Computed values

Calculations on Nd5Ir2O12 (C2/m, #12) with DFT (r2SCAN) (remark: 4f moments left out) yield a maximum local magnetic moment of 0.62 μB, a saturation magnetization of 0.00 T and an energy advantage of parallel spin alignment over the best alternative arrangement of -20 meV per magnetic atom.
Calculations on Cs2CuCrS4 (Fddd) with DFT (r2SCAN) (remark: the magnetic order is undecided) yield a maximum local magnetic moment of 1.23 μB, a saturation magnetization of 0.05 T, a modulus of the electron spin polarization P(E_F) of 100 % and an energy advantage of parallel spin alignment over the best alternative arrangement of -1 meV per magnetic atom.
With DFT (r2SCAN), we obtain for BaGdZn2Ge2 (P6_3/mmc, #194) a maximum local magnetic moment of 7.11 μB, a saturation magnetization of 0.00 T, a modulus of the electron spin polarization P(E_F) of 0.00 % and an energy advantage of parallel spin alignment over the best alternative arrangement of -11 meV per magnetic atom.
Calculations on LiCoAlF6 (P4_2nm, #102) with r2SCAN+U (remark: the magnetic order is undecided) yield a maximum local magnetic moment of 2.65 μB, a saturation magnetization of 0.00 T and an energy advantage of parallel spin alignment over the best alternative arrangement of 0.0 meV per magnetic atom.
With r2SCAN+U, we obtain for SrMnF4 (I4_1/a, #88) a maximum local magnetic moment of 4.17 μB, a saturation magnetization of 0.00 T and an energy advantage of parallel spin alignment over the best alternative arrangement of -1 meV per magnetic atom.
Calculations on Fe2Al4O9 (P-3c1, #165) with DFT (r2SCAN) yield a maximum local magnetic moment of 3.88 μB, a saturation magnetization of 0.00 T and an energy advantage of parallel spin alignment over the best alternative arrangement of -16 meV per magnetic atom.
With r2SCAN+U, we obtain for CaFe3Si4O12 (P21) a maximum local magnetic moment of 3.50 μB, a saturation magnetization of 0.00 T and an energy advantage of parallel spin alignment over the best alternative arrangement of -1 meV per magnetic atom.
Calculations on NaMnF4 (P2_1/c, #14) with hybrid DFT (HSE06) (remark: the magnetic order is undecided) yield a maximum local magnetic moment of 3.26 μB, a saturation magnetization of 0.59 T and an energy advantage of parallel spin alignment over the best alternative arrangement of 0.0 meV per magnetic atom. In experiments on it, the ordered moment is 3.52 μB (for Mn, neutron diffraction).